Calculated properties

| formula | space group | system | theory | remark | maximum power factor per unit relaxation time (PF/τ) at 300 K [×10¹⁰ W/(m K² s)] | maximum power factor per unit relaxation time (PF/τ) at 600 K [×10¹⁰ W/(m K² s)] | maximum power factor per unit relaxation time (PF/τ) at 900 K [×10¹⁰ W/(m K² s)] |
|---|---|---|---|---|---|---|---|
| AgInTeS | Cc | electrons | HSE06 + SOC | - | 1.4 | 3.7 | 6.6 |
| BiOS | I4/mmm | holes | r2SCAN + SOC | The undoped crystal's own electrons and holes change the coefficient by 10 μV/K or more up to 10¹⁹ per cm³ at 600 K and up to 10²⁰ at 900 K, and the second set's often at heavier doping and lower temperature too. Those values hang on the gap, and on giving electrons and holes the same relaxation time. r2SCAN usually makes a gap too narrow. HSE06 gives these bands a gap of 0.92 eV | 53 | 90 | 120 |